Simulation summary

* Ta4B2O13 (C2): PBE E_form -2.69 eV/atom